First-principles data

Formula	Space group	System	Functional	Result
SrYZn4	Immm	-	r2SCAN	electronic DOS in a window of about ±0.2 eV centered on the Fermi energy 0.665 states/eV per atom
RuLiAs	P-62m	-	N12-SX	electronic DOS in a window of about ±0.2 eV centered on the Fermi energy 0.198 states/eV per atom
Ru2MnAs	Fm-3m	-	HISS	electronic DOS in a window of about ±0.2 eV centered on the Fermi energy 0.298 states/eV per atom; spin polarization near the Fermi level 74.17 %; largest on-site spin moment 4.097 μ_B
Si4C3Ge	P-43m	-0.5% biaxial strain in the (001) plane	r2SCAN	electronic DOS in a window of about ±0.2 eV centered on the Fermi energy 0.113 states/eV per atom; energy relative to the unstrained structure 0.671 meV atom⁻¹; mean in-plane normal stress in the tension-positive convention -1.643 GPa